DFT results

r2SCAN on HSE06 geometries gives Pd on Sn's site in rutile SnO2 (P42/mnm) (charge -1, spin 1/2, about C2h symmetry, nucleus: Sn with 6 O at 2.00 to 2.08 Å, 3.19 Å from the atom with the most spin, mean of 2 alike) (remark: the isotropic part lacks core polarization) an a$_{iso}$(¹¹⁹Sn) of 99.8 MHz and an anisotropic ¹¹⁹Sn hyperfine coupling constant b (A∥ = a + 2b) of -6.50 MHz.